First-principles data

| Compound | Symmetry | Theory | Resistivity times mean free path, ρλ (in the basal plane) [10⁻¹⁶ Ω m²] | Resistivity times mean free path, ρλ (along c) [10⁻¹⁶ Ω m²] |
|---|---|---|---|---|
| RhPd | P4/mmm | r2SCAN meta-GGA | 4.276 | 3.841 |